Computed values

[B3LYP-D4/C-PCM] the first transition state in the aqueous cleavage of the Si-Ge bond of Si(OH)2-Ge on an edge of a ten-atom cage cut from silicon and capped with H, as on a (100) face, with Si elsewhere (a cluster model of SiGe) by water, 3 further explicit waters, in pure water, associative path; at this point: Si-O forms: internuclear distance of the scissile Si–Ge bond to the leaving group = 2.470 angstrom, magnitude of the imaginary vibrational frequency = 107 cm^-1, interatomic distance r(Si-O) for the developing bond = 2.278 angstrom, angle between the incoming and leaving groups at the reaction center = 174 degrees